{"formula": "α-cristobalite SiO₂(101) slab terminated by 4.9 single Si–OH groups per nm² of surface", "case": "etch step (*O)SiF3 + CH2F2(g) → *OCH2F + SiF4(g) (CH2F2 breaking the last Si-O back bond; once the site has reacted with 2 HF), 1.63 nm² cell", "xc": "HSE06-D3(BJ)//r²SCAN+rVV10", "calculated initial thin-slab band gap including surface states [eV]": 7.73, "highest occupied orbital energy of the initial slab on the absolute vacuum scale [eV]": -9.20, "vacuum-referenced lowest unoccupied eigenvalue of the slab prior to the step [eV]": -1.47, "calculated energy gap Eg of the thin slab with its surface states at the transition state [eV]": 4.02, "calculated thin-slab band gap including surface states after the reaction step and removal of any gaseous product [eV]": 7.59, "E_HOMO − E_vac of the slab (after the step, any gaseous product desorbed) [eV]": -8.90}
{"formula": "polar orthorhombic (Pca21) ZrO₂", "case": "clamped to the polar phase's (111) plane at +1% biaxial strain, in its own lowest orientation", "xc": "HSE06 on r²SCAN+rVV10 geometries", "remark": "not checked against measurements", "calculated bandgap energy [eV]": 5.50}
{"formula": "[CoF₅(H₂O)]²⁻(aq)", "case": "octahedral, singlet", "xc": "ωB97M-V/SMD//B3LYP-D4 with 12 explicit outer waters", "remark": "a species may have a lower form", "combined IAO charge of all outer-sphere H2O molecules [e]": -0.36}
{"formula": "the gas-phase protolysis AlCl3 + (CH3)3CNH2 → Al((CH3)3CNH)Cl2 + HCl", "xc": "r²SCAN-D4//ωB97X-D3(BJ)", "H(products) − H(reactants) at 298 K [kJ/mol]": 54.4}